Computed values

DD-r²SCAN run on monoclinic HfO₂, Oᵢ, lowest-energy structure taken separately for each charge (remark: not checked against measurements) finished: transition level ε(+1/0) measured from the VBM = 1.29 eV, shift per unit pressure of the (+1/0) defect level measured from the valence band edge, ET − EV = -27 meV/GPa, pressure coefficient of the (+1/0) transition level relative to the conduction band, as depth below the CBM = 35 meV/GPa
HSE06 ΔSCF run on amorphous Al2O3 on amorphous InGa3Zn2O8, Ga atom (bonded to 5 O at 1.94 to 2.06 Å; 0.7 Å into the amorphous Al2O3 from the interface) in a stack (remark: atoms' shifts narrowly missed their lab check; one small model of the interface; includes this model's interface dipole) finished: Ga 2p BE shift (reference: mean peak position inside the amorphous InGa₃Zn₂O₈ film) = 0.40 eV
r²SCAN+rVV10//PBE0-D3(BJ) run on gas-phase reaction CoF2 → CoF + F finished: reaction enthalpy at 298 K = 532.5 kJ/mol
r²SCAN ΔSCF run on amorphous InGaZnO4 (cooled at 270 K/ps), O atom (of a hydroxyl; neighbours Zn at 1.95 Å (which has 4 O), Zn at 2.24 Å (5 O), In at 2.25 Å (6 O); H at 0.967 Å; 0.97 Å from the defect) at interstitial H (charge -1; as a hydroxyl; nearest metals Zn at 2.4 Å, Zn at 2.4 Å, In at 2.5 Å, Ga at 2.6 Å and In at 2.6 Å) (remark: a learned potential made the glass; metals trap two of the electrons, and in HSE06 such forms are almost never as stable as charge +1; without the cell's charged background, about 0.2 eV higher per unit of positive charge) finished: O 1s chemical shift in binding energy, referenced to the average of all O sites in the defect-free film = 0.98 eV
rev-vdW-DF2//r²SCAN+rVV10 run on Ru(0001) (clean surface), reaction SiH(NMe2)3 → Si(NMe2)3* + H* (SiH(NMe2)3 = tris(dimethylamino)silane) at a full inhibitor layer of aniline (bound by aniline → C6H6N* + ½ H2; 1.9 per nm²), simulation cell cross-section 1.57 nm² (remark: not checked against measurements) finished: energy of the adsorbed products relative to the separated reactants = -0.77 eV
a collision-limit estimate on r²SCAN-D4//PBE0-D3(BJ) run on the gas-phase reaction Ru(allyl)2(CO)2 → Ru(allyl)2(CO) + CO (remark: not checked against measurements) finished: upper-bound log10 k(p→∞) at 200 °C, with k in s⁻¹ = -0.5, upper-bound log10 k(p→∞) at 300 °C, with k in s⁻¹ = 2.8, upper-bound log10 k(p→∞) at 400 °C, with k in s⁻¹ = 5.0
PBEsol run on amorphous SiO₂ slab bearing 4.1 OH per square nanometer of surface, band of the Si-O stretch of O bonded to Hf and Si (mixed with the motion of the slab's own bonds; Hf-O stretch of O bonded to Hf and Si; one mode per cell) at the reacting site after the step O-H* + HfCl4 → O-HfCl3* + HCl, supercell cross-section 1.5 nm² (remark: such values missed their lab check in r2SCAN+rVV10; one small patch, and a learned potential made the glass; the product may have lower forms) finished: harmonic frequency = 1058 cm-1
HSE06 ΔSCF on r²SCAN geometries run on anatase (TiO₂), (Vac_O–Vac_Ti) defect complex, charge -2, atom: O with 2 Ti at 1.79 to 1.80 Å, 2.4 Å from the defect (remark: such values missed their lab check; HSE06 may give another structure) finished: ΔEB(O 1s) relative to the perfect crystal = -0.88 eV
binary-encounter-Bethe (BEB) theory on Hartree-Fock orbitals with an ωB97M-V threshold run on gaseous Ta(NtBu)Br2, name: dibromo(tert-butylimido)tantalum (remark: not checked against measurements; Hartree-Fock's electronic state may differ from DFT's) finished: electron-impact ionisation rate coefficient for Maxwellian electrons at kT = 2 eV = 6.4e-16 m³/s, electron-impact ionisation rate coefficient for Maxwellian electrons at kT = 3 eV = 5.1e-15 m³/s, electron-impact ionisation rate coefficient for Maxwellian electrons at kT = 5 eV = 3.3e-14 m³/s, electron-impact ionisation rate coefficient for Maxwellian electrons at kT = 10 eV = 1.7e-13 m³/s
RPBE run on Cu at the Ir/SiO₂ coincidence phase boundary, (111) plane of Ir against the O-terminated (0001) plane of α-quartz SiO₂, one solute per 0.83 nm² of interface, lattice-matched at 13:4 surface cells with a 13.9° twist, mismatch strain of -0.4% and -0.4% taken up by SiO₂ (remark: not checked against measurements; an idealized interface, with no sites tried inside the SiO2; the partner has distorted) finished: lowest segregation energy, referenced to a substitutional site in bulk Ir (negative values favour segregation) = -0.96 eV
DD-r²SCAN run on monoclinic ZrO₂ (space group P2₁/c), S_O, O site type: 3 × Zr at mean 2.09 Å, spin polarization 0 μB at q = +6 and 1 μB at q = +5, metastable minimum used for q = +6 (remark: it has rearranged away from the named sites; one charge is never the lowest (negative U); an unsure charge correction; one vibration describes it poorly; such values missed their lab check) finished: Huang–Rhys factor for lattice relaxation after the charge-state change +5 → +6, evaluated in charge state +6 = 79, ħΩ (charge +6, +6/+5 configuration coordinate) = 38 meV, Huang–Rhys factor for lattice relaxation after the charge-state change +6 → +5, evaluated in charge state +5 = 55, ħΩ (charge +5, +6/+5 configuration coordinate) = 41 meV
HSE06 run on substitutional Ga on the Sn site in freestanding 1T-SnSe₂ monolayer (remark: one charge is never the lowest in HSE06 (negative U); such values missed their lab check) finished: transition level ε(+1/0) measured from the VBM = 1.07 eV, transition level ε(+1/0) measured down from the CBM = 0.45 eV, ε(+1/0) vs. vacuum = -5.51 eV, transition level ε(0/−1) measured from the VBM = 0.55 eV, transition level ε(0/−1) measured down from the CBM = 0.98 eV, ε(0/-1) vs. vacuum = -6.03 eV
r²SCAN-D4//ωB97X-D3(BJ) run on dissociative electron attachment to gas-phase TeOBr yielding O⁻ and TeBr (remark: not checked against measurements) finished: thermochemical threshold at 0 K = 2.30 eV
r²SCAN+rVV10//rev-vdW-DF2 run on SiO adsorbed on the Al/Ir termination of IrAl(110) (remark: the same calculation in rev-vdW-DF2 missed its lab check; a pose that displaces a surface atom is lower) finished: ΔE_ads (negative for stable adsorption) = -3.27 eV, formation energy E_f with respect to gaseous H₂O, SiH₄ and H₂ = -1.52 eV
B2GP-PLYP-D3(BJ)//ωB97X-D3(BJ) run on gaseous PH(OMe), name: hydrido(methoxo)phosphorus (remark: not checked against measurements) finished: vertical ionisation energy (VIE) = 8.10 eV, adiabatic IE = 7.83 eV, vertical electron affinity = 0.41 eV, adiabatic EA = 0.72 eV, anion vertical detachment energy = 0.96 eV
PBEsol run on single Ru adatom on monolayer MoS2 under 3% of biaxial tension (remark: the same calculation in r2SCAN+rVV10 missed its lab check on metal adatoms) finished: adatom adsorption energy E_ads (gas-phase atom as zero, negative if bound) = -3.894 eV
ωB97M-V//ωB97X-D3(BJ) run on gaseous TiF3, name: titanium trifluoride finished: vertical ionisation energy (VIE) = 9.87 eV
r2SCAN run on a-In–Ga–Zn–O with cation ratio In:Ga:Zn = 10:1:1, Ga atom (bonded to 4 O; 3.21 Å from the defect) at an O vacancy holding two H (charge +2; as one H on metal and a hydroxyl; the missing O was bonded to 3 In; nearest metals In at 1.8 Å, In at 2.3 Å, In at 2.3 Å, In at 3.2 Å and In at 3.6 Å) (remark: not checked against measurements; a learned potential made the glass; without the cell's charged background, about 0.2 eV higher per unit of positive charge; with the core hole its sign may differ) finished: initial-state Ga 1s binding energy relative to the average for gallium in the defect-free film = 0.17 eV, Ga 1s binding energy shift without final-state effects, relative to the same atom in the absence of the defect = 0.07 eV
r²SCAN on r²SCAN+rVV10 geometries run on bare Ir(111) slab, O atom (bonded to C; O-C 1.17 Å; one of 3 alike) of intact adsorbed Mo(CO)6, θ = 0.98 nm⁻² (remark: at best metastable, as a reacted form is lower) finished: Bader charge on O in the ground state = -1.14 e, O Bader charge (core-hole state, incl. hole charge) = -0.74 e, ΔN_Bader of the adsorbate (core-hole state minus ground state, overestimates charge transfer) = 0.86, spread of the O 1s initial-state shifts across like atoms (highest minus lowest) = 0.16 eV
r²SCAN+rVV10 run on initially bare AlN(10-10), after replacing 3.2 N per nm² by 3 Cl each, 0.93 nm² cell finished: vacuum level shift relative to the unmodified surface, referenced to the electrostatic potential deep in the slab = 1.82 eV
DD-PBE0 run on interstitial Cl in amorphous In-Ga-Zn oxide (In:Ga:Zn = 2:1:1), at a site where it rests at charge -1 as a chloride ion, with Cl bonded to In at 2.42 Å, Ga at 2.61 Å, Fermi level at the conduction band minimum, against ½Cl2 (remark: a learned potential made the glass; not checked against measurements; one site in one model) finished: defect formation energy, q = -1 = -1.23 eV
r2SCAN run on interstitial Co in amorphous Al₂O₃, charge state q = +1, electron chemical potential at midgap, average over the cells' most stable sites (remark: not checked against measurements; a learned potential made the glass) finished: insertion energy relative to bulk Co = 1.55 eV, dissolution energy with respect to a free Co atom = -3.08 eV
LDA run on w-GaN:La with La at 8.33% of cation sites, (0001) monodomain film, in-plane biaxial strain +1%, a single quasi-random Ga₄₄La₄N₄₈ configuration (remark: not checked against measurements) finished: piezoelectric stress constant e33 = 1.11 C m⁻², piezoelectric stress constant e31 = -0.43 C m⁻², piezoelectric stress constant e15 = -0.33 C m⁻², clamped-film piezoelectric coefficient e31,f = -0.78 C m⁻²
r2SCAN run on a-In–Ga–Zn–O with cation ratio In:Ga:Zn = 1:3:2, O atom (bonded to 1 Ga and 3 Zn; to 1 Ga and 2 Zn without the defect; 3.37 Å from the defect) at an O vacancy holding one H (charge -1; as H on metal; the missing O was bonded to 1 Ga and 3 Zn; nearest metals Ga at 1.6 Å, Zn at 1.6 Å, Ga at 2.0 Å, Ga at 3.2 Å and Ga at 3.3 Å) (remark: not checked against measurements; a learned potential made the glass; it may ionize in a larger cell; metals trap two of the electrons, and in HSE06 such forms are almost never as stable as charge +1; without the cell's charged background, about 0.2 eV higher per unit of positive charge; with the core hole its sign may differ) finished: initial-state O 1s binding energy relative to the average for oxygen in the defect-free film = -0.22 eV, O 1s binding energy shift without final-state effects, relative to the same atom in the absence of the defect = 0.06 eV
rev-vdW-DF2 run on elementary step Al(CH₂CHCH₂)I* → Al(CH₂CHCH₂)* + I* at the Al/Rh-terminated (110) surface of RhAl (remark: DFT didn't follow the whole path) finished: length of the breaking Al-I bond in the transition state = 2.95 Å, TS imaginary mode frequency with a frozen slab (absolute value) = 24 cm-1, net Bader charge of the adsorbate at the transition state = 0.67 e, change in forward activation energy on including zero-point energy = -0.02 eV
transition-state theory on r²SCAN+rVV10 run on Cu(111) (clean surface), tetrakis(dimethylamido)hafnium adsorbed on a full inhibitor layer of pyridine (bound by pyridine → C5H4N* + ½ H2; 4.7 per nm²), simulation cell cross-section 1.48 nm² (remark: not checked against measurements; with estimated vibrations) finished: lg(k_des/s⁻¹), molecular desorption, T = 150 °C = 12.7
r2SCAN run on amorphous In-Ga-Zn oxide (In:Ga:Zn = 1:1:4), O atom (bonded to 1 Ga and 2 Zn; to 1 In, 1 Ga and 2 Zn without the defect; 2.83 Å from the defect) at an O vacancy holding one H (charge -1; as H on metal; the missing O was bonded to 1 In and 2 Zn; nearest metals Zn at 1.9 Å, Zn at 1.9 Å, In at 2.5 Å, Zn at 3.0 Å and Ga at 3.1 Å) (remark: such values missed their lab check; a learned potential made the glass; metals trap two of the electrons, and in HSE06 such forms are almost never as stable as charge +1; includes a lasting rearrangement of the glass) finished: NQCC C_Q for ¹⁷O = 4.04 MHz, asymmetry parameter of the nuclear quadrupole interaction = 0.89
r²SCAN on PBEsol geometries run on Ta (space group Im3̄m), Al randomly substituted for Ta, 3.0 defects per 100 lattice sites finished: electronic density of states at the Fermi energy, N(EF) = 1.1 states/(eV atom)
ωB97X-D3(BJ) run on gaseous GeMe(vinyl)⁺, doublet, cation of: methyl(vinyl)germanium finished: q_Hirshfeld(Ge) = 0.69 e, q_Hirshfeld(CH₃) = 0.13 e, Hirshfeld charge of the vinyl ligand = 0.18 e, Hirshfeld spin density on Ge = 0.69, Hirshfeld spin on the Me ligand = 0.16, Hirshfeld spin population on the ethenyl ligand = 0.14
HSE06 on r²SCAN+rVV10 geometries run on Er-for-Li substitution at a (112̄0)-plane 180° domain wall in the R3c phase of LiNbO₃, Y wall, defect charge +2 e, site (0.25, 0.25, 0.25) of the paraelectric rhombohedral parent cell, A_wall = 82 Å² per defect (remark: not checked against measurements; uncorrected for its images' field, which can attract the wall) finished: Ea for the wall step through the defect, easier direction = 0.102 eV, energy barrier for the domain wall to step through the defect in the harder direction = 0.104 eV, largest overall uphill energy for the domain wall to get past the defect, easier of the two directions = 0.251 eV, ΔE_barrier for the DW to pass the defect, overall, harder direction = 0.252 eV
r²SCAN-D4/SMD//B3LYP-D4 run on Si-O bond breaking by acid hydrolysis (H₃O⁺, aqueous) in the Si(OH)₃-OSiF₃ cluster model of SiO₂, with 3 extra explicit water molecules and 1 M etchant, via an associative route (remark: this method missed its lab check; the change with temperature is unreliable; probably too high, as the hydronium must stay beside the bond) finished: log₁₀(k_TST/s⁻¹) per bond (80 °C, [etchant] = 1 M) = 0.2, log₁₀(k_TST/s⁻¹) per bond (160 °C, [etchant] = 1 M) = 0.8
PBE0-D3(BJ) run on gaseous SnCl2(AsH3) finished: d(Sn-Cl), centre to ligand = 2.407 Å, d(Sn-As), centre to ligand = 2.941 Å, intrinsic atomic orbital partial charge on the central tin = 0.65 e, Bader charge of the central Sn atom = 1.15 e